PET-OMAD-S (machine-learned potential) gives GaAlN2 [P3m1] (P3m1 order with 12% unlike pairs) an atomic volume of 10.9 Å3/atom.